Simulation summary

* surface-hydroxylated m-HfO2(-111) (2.3 OH_t and 2.3 OH_br per nm²), C atom (bonded to H, 2 C and Ru; one of 5 alike) of intact adsorbed RuCpEt(CO)2, adsorbate coverage of 0.76 per nm²: HSE06 ΔSCF on r2SCAN+rVV10 geometries (remark: its lab check passed, but had no case like this) BE(C 1s) relative to E_vac of the surface prior to adsorption (single-line experimental calibration) 290.54 eV
* α-cristobalite SiO2(101) with 2.4 OSiMe3 and 2.4 OH per nm², C atom (in a molecule with no bond to the surface; bonded to H, C and N; 0.5 Å above the adsorbate-free surface's top heavy atom) of intact adsorbed imidazole, coverage 0.61 per nm²: PBEsol ΔSCF on r2SCAN+rVV10 geometries (remark: its lab check passed, but had no case like this; one of several forms of this termination) BE(C 1s) relative to E_vac of the surface prior to adsorption (single-line experimental calibration) 290.79 eV